Calculated properties

| Formula | Space group | Theory | Calculated band gap [eV] |
|---|---|---|---|
| ordered Sr0.5Ca1.5IrAgN | Cmmm, orthorhombic | r2SCAN | 0.00 |